First-principles data

| compound | symmetry | system | theory | remark | result |
|---|---|---|---|---|---|
| rhombohedral VAgTe2 | R-3m | - | GGA-PBEsol | not the ground state | unscreened plasma frequency along c 1.880 eV; bulk resistivity × MFP, directional mean 20.55 10⁻¹⁶ Ω m²; basal-plane ρλ 18.75 10⁻¹⁶ Ω m²; bulk resistivity × MFP, c direction 25.46 10⁻¹⁶ Ω m² |
| PtCu3 | Pm-3m | - | r²SCAN | - | near-Fermi-level density of states (DOS, window half-width ≈ 0.2 eV) 0.413 states/eV per atom; G_VRH 59.29 GPa; E_VRH 160.9 GPa; elastic constant C11 234.6 GPa; elastic constant C12 164.5 GPa; elastic constant C44 84.34 GPa |
| TlNdTe2 | R-3m | on the lattice of CsNdTe2 | GGA-PBEsol | - | net magnetization 0.75 μ_B/atom |
| tetragonal CoIr6Fe | P4/mmm | - | GGA-PBE | not the ground state; doubtful | mean atomic volume 13.8 Å^3/atom |
| monoclinic In2Cu2S3Se | C2 | +0.5% uniaxial strain along [010] | GGA-PBEsol | - | lowest ω_opt(Γ) (< 0 if imaginary) 66.58 1/cm |
| Cd2AsCl | P3m1 | -1.2% biaxial strain in the (0001) plane | CHGNet 0.3.0 (machine-learned potential) | - | lowest ω_opt(Γ) (< 0 if imaginary) 14.69 1/cm |
| CsLuSeTe | Pmm2 | - | GGA-PBE | - | ΔE_f -1.26 eV per atom |
| orthorhombic Ti2N2O | Cmc21 | +1.5% biaxial strain in the (010) plane | AM05 | doubtful | m_h* (harmonic average over directions) 1.709 m₀ |